Calculated properties

1. Si: silicon with 1 As and 1 B added, and 1 Si removed, in charge state −1, structure 01d30c: PBEsol energy from the start -0.52 eV
2. HfO2: monoclinic HfO2 with 1 O and 1 H added, in charge state +1, structure 36fac0: PBEsol energy from the start 0.00 eV